DFT results

lutetium iron oxide Lu3FeO6 [#36] / PBEsol+DMFT / highest long-lived on-site d-electron moment in the paramagnetic (PM) phase 4.638 μ_B / largest instantaneous d-shell moment m_inst 4.673 μ_B
RuSiO4 [#65] / PBEsol+DMFT / highest long-lived on-site d-electron moment in the paramagnetic (PM) phase 0.895 μ_B / largest instantaneous d-shell moment m_inst 1.741 μ_B / QP mass enhancement 2.139
intermetallic Mn2Ag3Al [#99] / PBEsol+DMFT / highest long-lived on-site d-electron moment in the paramagnetic (PM) phase 3.802 μ_B / largest instantaneous d-shell moment m_inst 3.891 μ_B
alpha-nickel(II) molybdate, +1.6% biaxial strain in the (001) plane / PBEsol+DMFT / highest long-lived on-site d-electron moment in the paramagnetic (PM) phase 1.851 μ_B / largest instantaneous d-shell moment m_inst 1.899 μ_B
FeCaOTe [#11], +2% biaxial strain in the (001) plane, other dimensions held / PBEsol+DMFT / highest long-lived on-site d-electron moment in the paramagnetic (PM) phase 3.776 μ_B / largest instantaneous d-shell moment m_inst 3.810 μ_B
niobium platinum sulfide NbPt3S8 [#164], +2.4% biaxial strain in the (0001) plane / PBEsol+DMFT / highest long-lived on-site d-electron moment in the paramagnetic (PM) phase 0.278 μ_B / largest instantaneous d-shell moment m_inst 1.698 μ_B / QP mass enhancement 1.196
elemental iron [#225], +1.2% shear strain between [001] and [110] / PBEsol+DMFT / highest long-lived on-site d-electron moment in the paramagnetic (PM) phase 0.597 μ_B / largest instantaneous d-shell moment m_inst 1.905 μ_B / QP mass enhancement 1.866
intermetallic FeCo3Ni4 [#71], +0.8% biaxial strain in the (100) plane / PBEsol+DMFT / highest long-lived on-site d-electron moment in the paramagnetic (PM) phase 2.276 μ_B / largest instantaneous d-shell moment m_inst 2.619 μ_B